First-principles data

triclinic ordered Hf0.5Zr0.5S0.5SeTe0.5 (space group P1) was studied in HSE06+D3(BJ), where its ΔE_mix vs. Pm Zr2SSe2Te and Pm Hf2SSe2Te equals 0.353 meV/atom.
hexagonal Ru3Ti3GeSi2 (space group P-62m) was studied in PBEsol (remark: without LO-TO splitting), where its top zone-centre optical mode equals 419 1/cm.
cubic AlRh2Li (space group Fm-3m) (same cell size and shape as MnRh2Al) was studied in r2SCAN, where its D(E) averaged from about 0.2 eV below to about 0.2 eV above E_F equals 0.619 states/eV per atom and its avg. Fermi velocity v_F equals 6.013 10⁵ m/s.
Within PBEsol, orthorhombic CdCs2S2 (space group Ibam) is found to have an average electron effective mass of 0.29 m_e.
Within PBEsol, InGaAl2N4 (space group I-42m) (+1.2% biaxial strain in the (001) plane) is found to have a volume per atom of 11.9 Å3/atom.
Within PBEsol, SrGaPO (space group P3m1) is found to have a minimum optical phonon frequency ω_min at the Γ point (imaginary modes negative) of 102.0 1/cm, an average electronic part of the relative permittivity of 7.215, an average lattice thermal conductivity at room temperature of 8.940 W/m·K, a κ_L perpendicular to c at room temperature of 9.899 W/m·K, a κ_L along the c axis at room temperature of 7.021 W/m·K and an orientation-averaged phonon thermal conductivity at room temperature for isotopically pure material of 9.037 W/m·K.
Ta2PdSi2 (space group Immm) was studied in HSE06, where its formation energy from the elements equals -0.70 eV per atom.
monoclinic RuPSe (space group P21/c) (pressure: 3 GPa) was studied in PET-MAD-S 1.6 (machine-learned potential), where its volume per atom equals 16.2 Å3/atom.
Within HSE06, hexagonal Ga2CuAgO4 (space group P-6m2) is found to have a calculated E_g of 1.69 eV.
orthorhombic Ni5Sb (space group Cmmm) was studied in r²SCAN+rVV10, where its D(E) averaged from about 0.2 eV below to about 0.2 eV above E_F equals 1.203 states/eV per atom.
Within SCAN+rVV10, tetragonal CdNaKS2 (space group I-4m2) is found to have a formation energy from the elements of -1.11 eV per atom.
Within PBEsol, cubic Y3ZnC (space group Pm-3m) is found to have a compression modulus of 76 GPa.
Within SOGGA, trigonal CaSr2O3 (space group P-3m1) (remark: without LO-TO splitting) is found to have a top zone-centre optical mode of 466 1/cm.
Within MACE-MPA-0 (machine-learned potential), rhombohedral TaTi2WC4 (space group R3m) is found to have a volume per atom of 10.5 Å3/atom.
Hf2InC (space group R-3m) was studied in r2SCAN, where its ρ equals 11.43 g/cm3, its mean nearest-neighbour distance equals 2.484 Å, its lattice parameter a equals 3.314 Å, its c equals 22.18 Å and its average of the 3 shortest interatomic distances from the Hf site equals 2.268 Å. In experiments on Hf2InC (P63/mmc), the density is 11.57 g/cm³ (theoretical density from lattice parameters).
monoclinic Ga2Al2GeO8 (space group C2/m) was studied in r2SCAN, where its average electron effective mass equals 0.34 m_e.
Within BEEF-vdW, trigonal ordered AlSe0.5S0.5 (space group P3m1) is found to have a volume per atom of 25.1 Å3/atom.
triclinic selenium monosulfide (SeS) (space group P1) ((010)-plane biaxial strain: +3%) was studied in rVV10 (remark: doubtful: it relaxed to a cell whose proportions differ from the given one's by over 8%), where its calculated smallest valence-to-conduction band gap at the same k-point equals 0.881 eV.
tetragonal Al3MoY4 (space group I4/mmm) was studied in HISS, where its calculated E_g equals 0.00 eV.
Nb2ZnGa5 (space group Cmmm) was studied in r2SCAN (remark: without LO-TO splitting), where its top zone-centre optical mode equals 269 1/cm.
YNbO4 (space group F-43m) was studied in r²SCAN+D3(BJ)-ATM (remark: without LO-TO splitting), where its top zone-centre optical mode equals 961 1/cm. Measurements on YNbO4 (M fergusonite (monoclinic), C2/c) find a highest zone-centre phonon of 832 cm⁻¹ (Raman-active modes only, Raman spectroscopy).
Within MACE-MPA-0 (machine-learned potential), Cs2SrMnI2Br4 (space group I4/mmm) is found to have a formation energy from the elements of -1.67 eV per atom.
rhombohedral Zr3C2 (space group R-3m) (same cell size and shape as Ta3C2) was studied in r2SCAN, where its mean nearest-neighbour distance equals 2.188 Å and its mean distance between the Zr site and its first-shell neighbors equals 2.214 Å.
Within r2SCAN, alpha-lead dioxide (space group Pbcn) ([100] axis strained uniaxially by -1%) is found to have a minimum optical phonon frequency ω_min at the Γ point (imaginary modes negative) of 82.94 1/cm.